Within HISS, an O vacancy near the interface of SiO2 on the polar faces of 4H-SiC (0.9 Å into a-SiO2 from interface 1 (a-SiO2 on Si-face (0001) 4H-SiC), 2 Si neighbors) (remark: one site in one model; shallow levels aren't counted) is found to have a lowest-formation-energy charge state with the Fermi level at the valence band edge of 4H-SiC of 2 e and a q(EF = EC), 4H-SiC of 0.00 e.